First-principles data

According to vdW-DF3-opt2, a rhombohedral InAu<sub>2</sub>Sb(11-20) slab [R-3m, No. 166] (t<sub>film</sub> = 10.4 Å) (remark: doubtful: it includes the strain energy of another functional's geometry) has a γ<sub>surf</sub> of 0.76 J/m^2. At the DFT (LDA) level, the (100) surface plane of double perovskite Sr2CoWO6 [I4/m] (5.5-Å-thick slab) (remark: not the ground state; doubtful: it includes the strain energy of another functional's geometry) shows a γ<sub>surf</sub> of 1.20 J/m^2. According to BLYP, a tetragonal K<sub>2</sub>HgGeSe<sub>4</sub>(100) slab [I-42m, No. 121] (t<sub>film</sub> = 11.9 Å) (remark: doubtful: it includes the strain energy of another functional's geometry) has a γ<sub>surf</sub> of 0.15 J/m^2. According to r²SCAN+D3(BJ), an orthorhombic CaNbBi<sub>2</sub>O<sub>8</sub>(100) slab [Cmmm, No. 65] (t<sub>film</sub> = 10.4 Å) has a γ<sub>surf</sub> of 0.86 J/m^2. According to DFT-PBEsol, a monoclinic Ag<sub>2</sub>Al(001) slab [C2/c, No. 15] (t<sub>film</sub> = 6.9 Å) has a γ<sub>surf</sub> of 1.00 J/m^2. At the vdW-DF-cx level, a tetragonal MgS(101) slab [P4<sub>2</sub>/mnm, No. 136] (t<sub>film</sub> = 10.5 Å) (remark: doubtful: it includes the strain energy of another functional's geometry) shows a γ<sub>surf</sub> of 0.74 J/m^2. At the DFT (r2SCAN) level, the (10-10) surface of VMoP2 [P-3m1] (8.1 Å film) shows a γ<sub>surf</sub> of 1.75 J/m^2. According to SevenNet-0+D3(BJ) (machine-learned potential), a trigonal RbLiRhF<sub>6</sub>(11-20) slab [P312, No. 149] (t<sub>film</sub> = 7.9 Å) has a γ<sub>surf</sub> of 0.71 J/m^2.